First-principles data

compound	space group	functional	electronic density of states at the Fermi level N(E_F) [per eV per atom]
Sr₃ZnGa₃	C2/m, #12	r²SCAN	0.64